First-principles data

HSE06 gives near-interface H interstitial in SiO2/Si(110) (4.4 Å into a-SiO2 from interface 1, 1 O neighbours at q = +1, 1 Si neighbours at q = -1, EF = E_VBM(Si), vs. H2 molecules) (remark: one site in one model; not checked against measurements) a formation energy of the 0 charge state of 2.32 eV. DD-PBE0 on HSE06 geometries predicts that Si_Hf–C_O in monoclinic HfO2 (space group No. 14) (charge -1, spin 1/2, on the O site with 4 Hf at a mean 2.20 Å, about C1 symmetry, nucleus: C with 1 Si at 1.85 Å and 3 Hf at 2.33 to 2.51 Å, part of the defect and with the most spin) (remark: this charge is never the stable one) has an A_iso(¹³C) of 46.2 MHz, a b(¹³C) (where A∥ = a + 2b) of 59.5 MHz and a Voronoi atomic spin population ρ of 0.711 electrons. harmonic transition-state theory on rev-vdW-DF2 gives the reaction H2O* → OH* + H* on Ru/Si-terminated CsCl-type RuSi(110) precovered with 13.4 O per nm² (in-plane cell area 0.97 nm²) (remark: this method missed its lab check on clean surfaces' barriers; the layer has a lower arrangement that the search missed; the surface itself rearranges; the layer rearranges into a higher form than its reference, and a lower one may exist; may include a further rebuilding of the surface; any barrier to entering the layer is left out) a log10 of the probability of reaction per impinging gas molecule at 300 °C, provided the layer does not block it of -4.3. r2SCAN+rVV10 predicts that the reaction Sc(DME)* + 3 F* → Sc vacancy + ScF3(DME)(g) (DME = 1,2-dimethoxyethane) at a top Sc atom (originally bonded to 5 F) on fivefold site of ScF3(100) (surface area of 1.62 nm² per cell) (remark: not checked against measurements; includes a rearrangement of the surface; the vacancy's form may be peculiar to r2SCAN+rVV10) has an energy cost of releasing the etch product from the surface into the gas phase of 5.62 eV.